BaPtS6 in P-1 by MS0 → theoretical Eg (direct) 2.002 eV
BeHg4Se5 in I-4 by DFT-HSE06 → theoretical electronic band gap 0.58 eV
Ca3SiO in Imma, -2% equibiaxial strain in (001) by PET-MAD-S 1.6 (machine-learned potential) (remark: without LO-TO splitting) → highest optical phonon frequency at Γ 429 cm^-1
Y3ScAs3S in Amm2 by PET-OMAD-S (machine-learned potential) → Hill-averaged shear modulus GH 54.71 GPa, VRH Young's modulus 135.9 GPa, highest zone-center phonon frequency of the computed cell 278.1 cm^-1, mixing enthalpy with respect to Cmmm Sc4As3S and Cmmm Y4As3S 20.17 meV/atom, Poisson's ratio νH in the Hill approximation 0.242, polycrystalline longitudinal elastic wave velocity vl 5.476 km/s
InGa5PAs5 in Pmm2, at the lattice parameters of InGa5PSb5 by DFT-PBEsol → theoretical electronic band gap 0.00 eV
TiO2(B) by DFT-HSE06 → theoretical Eg (direct) 4.583 eV; vs measured: TiO2 (anatase, I41/amd): smallest direct gap = 3.5 eV
MnGa2S2Se2 in P1 by PBEsol+SOC → magnetization M 0.71 Bohr magnetons per atom
BaAu2GaIn in F222 by DFT-HSE06 → volume 25.1 Å3/atom
F in R-3m, under 3 GPa pressure by BLYP+D3 (remark: without LO-TO splitting) → highest optical phonon frequency at Γ 907 cm^-1
CdGa2SiO6 in R3 by DFT-PBEsol → formation energy from the elements -1.96 eV per atom
MgGa2Se4 in P-42m by DFT-r2SCAN (remark: without LO-TO splitting) → highest optical phonon frequency at Γ 298 cm^-1
Li3ReO4 in I-42m, at 10 GPa by DFT-PBEsol → theoretical Eg (direct) 0.326 eV
BaCaCdAg in Amm2 by DFT-r2SCAN → volume 33.9 Å3/atom
Pt5Al in Cmmm by WC → D(E) averaged from about 0.2 eV below to about 0.2 eV above EF 0.822 states/eV per atom
GaAl3Sb3As in R3m by DFT-PBEsol → C33 111.1 GPa, C44 27.81 GPa, Poisson's ratio νH in the Hill approximation 0.266, Vickers hardness HV from an empirical formula 4.717 GPa, polycrystalline longitudinal elastic wave velocity vl 4.680 km/s, shear sound speed (polycrystalline) 2.641 km/s
Ce6Ga2ON in Fm-3m by DFT-PBEsol → theoretical electronic band gap 0.00 eV